compound; space group; case; method; d(Li–Be) for the 4th–6th nearest Be atoms [Å]; radial spring constant between lithium and the 4th to 6th closest beryllium atoms [eV/Å²]
wurtzite BeO; P63mc; interstitial Li, charge +1; PBEsol; 2.17; 3.3